Calculated properties

formula; space group; functional; elastic stiffness constant C33 [GPa]; elastic stiffness constant C44 [GPa]
InBNP; R3m; DFT-LDA; 349.8; 55.54